Simulation summary

At the r2SCAN+rVV10 level, a surface N atom (bonded to Si, and to W of the adsorbate; 0.1 Å below the adsorbate-free surface's top heavy atom) beside reacted WF6 (split into F4W (on N and Si) and 2 × F (on Si)) on clean β-Si3N4(0001) slab (coverage 0.67 per nm²) (remark: the surface is metastable, as it has a lower form; other products may be lower) shows an internuclear distance of the nitrogen-silicon bond of 1.80 Å and an interatomic distance of the N-W bond (substrate to adsorbate) of 1.72 Å. At the RPBE at r2SCAN's lattice level, N substituting for O in hafnium orthosilicate (HfSiO4) (space group I41/amd, #141) (charge -1, Cs symmetry) shows a bond length r(N–Si) in the defect centre of 1.646 Å.